Compound; System; Method; Remark; Result
MoS2 (5 ML, layer sequence AbA BcB AbA BcB AbA); stacking order: bottom → top, anions: uppercase; rev-vdW-DF2 with spin-orbit coupling; not checked against measurements; "CBM energy at 0.56 of the distance from Γ to K, referenced to the top-surface vacuum level -4.566 eV; fraction of the CBM probability density in layer 1 from the bottom 10 %; fraction of the CBM probability density in layer 2 from the bottom 21 %; fraction of the CBM probability density in layer 3 from the bottom 38 %; fraction of the CBM probability density in layer 4 from the bottom 21 %; fraction of the CBM probability density in layer 5 from the bottom 10 %"
multilayer WSe2 (layers: 5, stacking: AbA BaB AcA BaB AbA); stacking order: bottom → top, anions: uppercase; r²SCAN+rVV10; not checked against measurements; "CBM energy at 0.53 of the distance from Γ to K, referenced to the top-surface vacuum level -3.812 eV; fraction of the CBM probability density in layer 1 from the bottom 12 %; fraction of the CBM probability density in layer 2 from the bottom 26 %; fraction of the CBM probability density in layer 3 from the bottom 23 %; fraction of the CBM probability density in layer 4 from the bottom 26 %; fraction of the CBM probability density in layer 5 from the bottom 12 %"
a 5-layer stack of WS2 in AbA BcB AbA BaB AbA stacking; sites lettered from the bottom, anions in capitals; HSE06 on r²SCAN+rVV10 geometries; not checked against measurements; "CBM energy at 0.53 of the distance from Γ to K, referenced to the top-surface vacuum level -3.824 eV; fraction of the CBM probability density in layer 1 from the bottom 4 %; fraction of the CBM probability density in layer 2 from the bottom 12 %; fraction of the CBM probability density in layer 3 from the bottom 33 %; fraction of the CBM probability density in layer 4 from the bottom 36 %; fraction of the CBM probability density in layer 5 from the bottom 14 %"
5-layer stack of BN in Ab Bc Ca Bc Cb stacking; stacking order: bottom → top, anions: uppercase; rev-vdW-DF2 with spin-orbit coupling; not checked against measurements; "E_C(M) − E_vac,top -1.776 eV; fraction of the CBM probability density in layer 1 from the bottom 5 %; fraction of the CBM probability density in layer 2 from the bottom 18 %; fraction of the CBM probability density in layer 3 from the bottom 50 %; fraction of the CBM probability density in layer 4 from the bottom 21 %; fraction of the CBM probability density in layer 5 from the bottom 6 %"